Within PBEsol, an atomically thin sheet of In3GaSeS3 is found to have a ΔE_mix vs. isostructural 2D In3GaSe4 and 2D In3GaS4 of 0.294 meV atom⁻¹.